First-principles data

r2SCAN+rVV10 shifted to the HSE06 gap predicts that orthorhombic Ca2SrPo3 [No. 71] has a calculated onset above band gap of 0.36 eV, an onset of direct absorption at 10 per μm of 2.91 eV, a direct absorption at 589 nm of 0.00 per μm and an efficiency of an ideal solar cell 0.5 μm thick by direct absorption of 10.8 %.

r²SCAN gives rhombohedral Be9NbTa2 [No. 166] a mean Bader charge (Ta) of 0.11 e, a mean Bader charge (Nb) of 0.64 e and a mean Bader charge (Be) of -0.10 e.

r2SCAN+U gives AcNiRhO6 [P312] a volume of 13.1 Å³/atom.

r²SCAN predicts that CaSiN2 [P21/c] has a mean Bader basin volume (Ca) of 12.4 Å³, a mean Bader basin volume (Si) of 3.2 Å³ and a mean Bader basin volume (N) of 17.3 Å³.